First-principles data

* CaF$_{2}$ (Fm$\bar{3}$m, No. 225), K$_{\mathrm{Ca}}$: r2SCAN meta-GGA QTAIM charge of the K atom with the defect in the -1 charge state 0.87 e
* hydroxylated hexagonal La2O3(0001), with 10.0 OH per nm², band of the O-H stretch of OH bonded to three La (one mode per cell) at the reacting site after the step O-H* + O-HfCl3* → (O)2HfCl2* + HCl (earlier: HfCl4 binds at O-H and loses Cl as HCl), 1.2 nm² cell: rev-vdW-DF2 (remark: not checked against measurements; one of several forms of this termination; the product may have lower forms) surface-normal component of the infrared intensity per cell 14 km/mol
* zinc-blende GaAs (F-43m), Sn on Ga's site next to a vacancy of Ga, net spin 2 μB at charge 0 and 1 μB at charge -1: DD-r²SCAN acceptor level (0/-) above E$_{v}$ 0.33 eV, acceptor level (0/-) below E$_{c}$ 1.01 eV
* an O vacancy with added Cl near the interface of amorphous HfO2 on amorphous SiO2, 5.5 Å into the amorphous HfO2 from interface 1: TASK (remark: one site in one model; a metastable level in HSE06; the glass itself may hold the carrier; includes a wider rearrangement of the stack; the same calculation in HSE06 missed its lab check) E(+3/+2) − E$_{V}$, with E$_{V}$ of amorphous HfO$_{2}$ 0.00 eV
* Si$_{3}$N$_{4}$ on the polar planes of GaN, N vacancy (charge +3; 3.7 Å into the amorphous Si3N4 from the interface at the Ga face (0001) of GaN; nearest its centre are N at 1.5 Å, H at 1.6 Å and Si at 2.1 Å) in a stack: PBEsol on HSE06 geometries (remark: atoms' shifts narrowly missed their lab check; one small model of the interface; includes a wider rearrangement of the stack; a bond of the stack has broken; a lower structure may be missing) initial-state Si 2p BE shift due to the defect for the atom with the lower of 2 distinct values 3.2 Å from its center 0.45 eV, initial-state Si 2p core-electron binding energy shift (ΔCEBE) induced by the defect on one atom lying 3.2 Å from its centre, the higher in value of 2 classes at that radius 1.14 eV, defect-induced Si 2p BE shift in the initial-state approximation (one atom, 3.3 Å from the defect center) 1.16 eV, defect-induced N 1s BE shift in the initial-state approximation (one atom, 3.3 Å from the defect center) 0.77 eV
* Zn replacing Si near the amorphous SiO$_{2}$/amorphous InGaZnO$_{4}$ interface (structural model 2), 5.7 Å into the amorphous SiO2 from interface 2, at a site bonded to 4 O: HISS (remark: one site in one model; involves a charge at which the stack's own anions bond to each other; not converged with the cell's size; the same calculation in HSE06 missed its lab check) U_eff (q = -1) -0.22 eV
* amorphous MgAl2O4, one Kr atom, at one cell's bottleneck, in a ring of 5 Al, 1 Mg and 6 O atoms, centred 1.3 Å from the nearest atom of the undisturbed glass, closest contact Kr to O 2.50 Å, at the transition state: r²SCAN+rVV10 (remark: a learned potential made the glass; bonds of the glass change; a lower path may be missing) Bader atomic charge Q(Kr) -0.03 e, displacement of the most displaced atom of the amorphous host 1.31 Å, glass strain energy 3.92 eV, host distortion energy retained after the gas is removed 0.26 eV
* a-InZnO (In:Zn = 5:1), In atom (bonded to 5 O at 2.05 to 2.23 Å), defect-free, quenched sample 5: r²SCAN with semicore states (remark: such values missed their lab check, which had only other elements; a learned potential made the glass; the sign means little, as η is near 1) quadrupole coupling constant C_Q of ¹¹⁵In 296 MHz
* O at the Σ5 (210)[001] symmetric tilt grain boundary in fcc Ag, one solute atom per 0.75 nm²: r2SCAN meta-GGA (remark: only its sign was checked against measurements) Rice-Wang embrittlement energy per solute atom, signed negative for embrittlers and positive for cohesion enhancers, solute not redistributed after cleavage -0.30 eV, change in work of separation per area, solute retained at the site exposed by cleavage -0.06 J m-2
* Ti$_{5}$Si$_{3}$ (P6$_{3}$/mcm, No. 193), migration of the sulfur interstitial, at the highest saddle for diffusion along [001], S next to 3 Ti: r2SCAN meta-GGA closest S-Ti contact 2.24 Å, S offset from the nearest ideal Ti position 1.86 Å, jump length λ of the sulfur atom 2.56 Å
* initially bare Si0.5Ge0.5(100), with buckled dimers (p(2×2)), after adsorbing 9.8 O per nm², removal of one surface atom as SiO(g), 1.23 nm² cell: RPBE//r²SCAN+rVV10 (remark: not checked against measurements; a rebuilt layer, which a real surface needn't reach; an upper bound; one random arrangement of the alloy) lowest removal energy found among the sites, with any ligands supplied by the surface 3.66 eV
* gaseous SbCl2(NMe2), name: dichloro(dimethylamido)antimony: binary-encounter-Bethe (BEB) theory on G0W0 levels//ωB97X-D3(BJ) (remark: not checked against measurements) total electron ionization cross section at 70 eV 19.7 Å², total electron ionization cross section at 100 eV 18.8 Å², total electron ionization cross section at 200 eV 14.5 Å², total electron ionization cross section at 500 eV 8.28 Å², total electron ionization cross section at 1000 eV 4.96 Å²